Crystal, Symmetry, Functional, Result
C14H10Li2O6, P21/c, r2SCAN+rVV10, closest H–O contact distance 0.98 Å; closest H–C contact distance 1.08 Å; closest C–O contact distance 1.25 Å; nearest-neighbour spacing d(C–C) 1.37 Å; closest Li–O contact distance 1.87 Å
NiScC, "P42/mmc, No. 131", r2SCAN meta-GGA, closest Ni–C contact distance 1.77 Å; closest Sc–C contact distance 2.36 Å
Ag3Sc2SnSe6, C2/m, r2SCAN meta-GGA, closest Sc–Se contact distance 2.71 Å; closest Ag–Se contact distance 2.76 Å; closest Sn–Se contact distance 2.84 Å
AlGa2Ag, "P3m1, No. 156", r2SCAN meta-GGA, closest Ag–Ga contact distance 2.64 Å; closest Ga–Al contact distance 2.81 Å
Sn4PtCo2, "R-3m, No. 166", r2SCAN meta-GGA, closest Co–Sn contact distance 2.57 Å; closest Co–Pt contact distance 2.66 Å
Dy4Rh7Ge6, Im-3m, r2SCAN meta-GGA, closest Rh–Ge contact distance 2.56 Å; closest Dy–Rh contact distance 2.95 Å
TcTl2I4Br2, "C2/m, No. 12", r2SCAN+rVV10, closest Tc–Br contact distance 2.51 Å; closest Tc–I contact distance 2.73 Å; closest Tl–Br contact distance 3.34 Å
SnIn2MnO6, "R3, No. 146", r2SCAN+U, closest Sn–O contact distance 2.05 Å; closest In–O contact distance 2.12 Å; closest Mn–O contact distance 2.12 Å
Au3K2, "Immm, No. 71", r2SCAN meta-GGA, nearest-neighbour spacing d(Au–Au) 2.71 Å; closest K–Au contact distance 3.36 Å
MgCu4Al, F-43m, r2SCAN meta-GGA, nearest-neighbour spacing d(Cu–Cu) 2.41 Å; closest Cu–Al contact distance 2.84 Å; closest Mg–Cu contact distance 2.84 Å
RuCo2Zr3, "P4/mmm, No. 123", r2SCAN meta-GGA, closest Zr–Co contact distance 2.78 Å; closest Zr–Ru contact distance 2.81 Å
Pt3Ni4Fe, "Immm, No. 71", r2SCAN meta-GGA, nearest-neighbour spacing d(Ni–Ni) 2.52 Å; closest Ni–Pt contact distance 2.56 Å; closest Fe–Pt contact distance 2.62 Å